CrFe2 [I4/mmm] by r2SCAN => E_form 0.18 eV atom⁻¹
Sc4IrCu2Ga [R-3m, rhombohedral] by r2SCAN => E_form -0.63 eV atom⁻¹
Sr2LaMoO6 [C2/m, monoclinic] by r2SCAN+U => E_form -2.97 eV atom⁻¹
Y2Cu2Sn [Immm, orthorhombic] by r2SCAN => E_form -0.47 eV atom⁻¹
Na3Ni2ScO6 [C2/m, monoclinic] by r2SCAN+U => E_form -1.93 eV atom⁻¹
ordered YAs0.8P0.2 [I4/m, tetragonal] by r2SCAN => E_form -1.82 eV atom⁻¹
CsCaGaTe3 [Cmcm, orthorhombic] by r2SCAN+rVV10 => E_form -1.20 eV atom⁻¹
Li2SrOsCl8 [P-1, triclinic] by r2SCAN+rVV10 => E_form -1.65 eV atom⁻¹
Y2HfP3 [I4/mmm, tetragonal] by r2SCAN => E_form -1.67 eV atom⁻¹
ZrTeS [R3m] by r2SCAN+rVV10 => E_form -1.41 eV atom⁻¹
Rb2CuF5 [P4/mmm, tetragonal] by r2SCAN => E_form -2.44 eV atom⁻¹
Ta5Cr4Al [P4/mmm] by r2SCAN => E_form 0.03 eV atom⁻¹